DFT results

1. Ir2Te3 (Pbcn): r²SCAN density 11.33 g/cc, cohesion energy 4.47 eV/atom, total density of states (TDOS) at EF 0.07 per eV per atom
2. SrZnAl3 (I4mm): r²SCAN density 3.70 g/cc, decomposition energy (negative if stable) -23 meV per atom, cohesion energy 3.13 eV/atom, total density of states (TDOS) at EF 0.24 per eV per atom
3. Ti2SiTe2 (R-3m): optB86b-vdW density 5.71 g/cc, decomposition energy (negative if stable) 116 meV per atom, total density of states (TDOS) at EF 0.44 per eV per atom
4. Ca2Ga2O5 (Ima2): r²SCAN density 4.58 g/cc, decomposition energy (negative if stable) 9 meV per atom, cohesion energy 5.30 eV/atom
5. TeSe (C2/m): r²SCAN+rVV10 density 6.33 g/cc, decomposition energy (negative if stable) 132 meV per atom, cohesion energy 2.49 eV/atom, total density of states (TDOS) at EF 0.46 per eV per atom
6. LiBeP (R3m): r²SCAN+rVV10 density 2.07 g/cc, decomposition energy (negative if stable) 75 meV per atom, cohesion energy 3.61 eV/atom [experiment: LiBeP (anti-PbFCl type, P4/nmm): density 1.98 g/cm³]
7. Hg3Cd2ZnP12 (C2221): r²SCAN+rVV10 density 5.44 g/cc, decomposition energy (negative if stable) 51 meV per atom, cohesion energy 2.81 eV/atom
8. GeS (C2/m): r²SCAN+rVV10 density 3.55 g/cc, decomposition energy (negative if stable) 72 meV per atom, cohesion energy 3.80 eV/atom, total density of states (TDOS) at EF 0.03 per eV per atom [experiment: GeS (Pnma): cohesive energy 715 kJ/mol (heats of formation); GeS (amorphous): density 3.31 g/cm³ (red-brown form, specific gravity)]
9. WC (Fm-3m): r²SCAN density 15.64 g/cc, cohesion energy 7.48 eV/atom, total density of states (TDOS) at EF 0.498 per eV per atom [experiment: WC (P-6m2): density 15.63 g/cm³ (given as specific gravity); WC (hexagonal, P-6m2): cohesive energy 8.31 eV per atom (atomization energy from thermochemical data at 298 K)]
10. Rb4Pd (Pmmn): r²SCAN+rVV10 density 2.24 g/cc, decomposition energy (negative if stable) 70 meV per atom, cohesion energy 1.48 eV/atom, total density of states (TDOS) at EF 0.59 per eV per atom
11. Sr5Pd4S (P-4m2): r²SCAN density 5.38 g/cc, decomposition energy (negative if stable) 40 meV per atom, cohesion energy 3.77 eV/atom, total density of states (TDOS) at EF 0.26 per eV per atom
12. CaPt3S4 (Pm-3n): r²SCAN density 8.58 g/cc, decomposition energy (negative if stable) 71 meV per atom, cohesion energy 4.82 eV/atom
13. B3ON2F (Cm): r²SCAN+rVV10 density 2.31 g/cc, decomposition energy (negative if stable) 53 meV per atom, cohesion energy 6.55 eV/atom
14. MoSi2N4 (R3m): r²SCAN density 4.67 g/cc, decomposition energy (negative if stable) -56 meV per atom, cohesion energy 5.97 eV/atom
15. Na12Mg8GeTe12 (Im-3): r²SCAN density 3.53 g/cc, decomposition energy (negative if stable) 70 meV per atom, cohesion energy 2.72 eV/atom
16. Ca2Hg11Pb5 (P3m1): r²SCAN density 11.50 g/cc, decomposition energy (negative if stable) 23 meV per atom, cohesion energy 1.47 eV/atom, total density of states (TDOS) at EF 0.35 per eV per atom
17. LiCa3Al6O12 (R3m): r²SCAN density 2.21 g/cc, decomposition energy (negative if stable) 87 meV per atom, cohesion energy 6.01 eV/atom
18. Mg2Ni9Ga6Al2 (R-3m): r²SCAN density 6.91 g/cc, decomposition energy (negative if stable) 39 meV per atom, cohesion energy 4.06 eV/atom, total density of states (TDOS) at EF 0.39 per eV per atom
19. Li3Ag4Fe2Cr3O16 (Cm): r²SCAN+U density 5.00 g/cc
20. MnFe2Ge2 (Pmma): r²SCAN density 7.36 g/cc, decomposition energy (negative if stable) 65 meV per atom, cohesion energy 4.11 eV/atom, total density of states (TDOS) at EF 0.45 per eV per atom
21. Sr2PbZrO6 (P21/c): r²SCAN density 6.63 g/cc, decomposition energy (negative if stable) 1 meV per atom, cohesion energy 5.66 eV/atom
22. Ca5BiO5 (P4/mmm): rev-vdW-DF2 density 4.69 g/cc, decomposition energy (negative if stable) 113 meV per atom, total density of states (TDOS) at EF 0.12 per eV per atom
23. PtSnO4 (Pmn21): r²SCAN density 8.13 g/cc, decomposition energy (negative if stable) 90 meV per atom, cohesion energy 4.54 eV/atom
24. Li7V2O6F3 (C2/m): r²SCAN+U density 3.34 g/cc, decomposition energy (negative if stable) 23 meV per atom
25. NiO2 (Pnnm): r²SCAN+U density 5.46 g/cc, decomposition energy (negative if stable) 40 meV per atom
26. TaW3O12(NO2) (R-3m): r²SCAN+U density 5.83 g/cc, decomposition energy (negative if stable) 63 meV per atom
27. Sc2S3 (P63/m): r²SCAN density 2.54 g/cc, decomposition energy (negative if stable) 69 meV per atom, cohesion energy 5.51 eV/atom [experiment: Sc2S3 (Fddd): density 2.91 g/cm³, cohesive energy 5.71 eV per atom (heats of formation)]
28. Mg7CrSn4N12 (Pmn21): r²SCAN density 4.52 g/cc, decomposition energy (negative if stable) 15 meV per atom, cohesion energy 4.19 eV/atom
29. MgBe2P2 (P-3m1): r²SCAN density 2.43 g/cc, decomposition energy (negative if stable) -81 meV per atom, cohesion energy 3.80 eV/atom
30. MgAu2O4 (C2/c): r²SCAN density 9.59 g/cc, decomposition energy (negative if stable) -19 meV per atom, cohesion energy 3.82 eV/atom
31. YThN2 (I41/amd): r²SCAN+rVV10 density 9.07 g/cc, decomposition energy (negative if stable) 25 meV per atom, cohesion energy 6.94 eV/atom, total density of states (TDOS) at EF 0.27 per eV per atom
32. SnGe3Te4 (R3m): r²SCAN+rVV10 density 6.10 g/cc, decomposition energy (negative if stable) 38 meV per atom, cohesion energy 3.29 eV/atom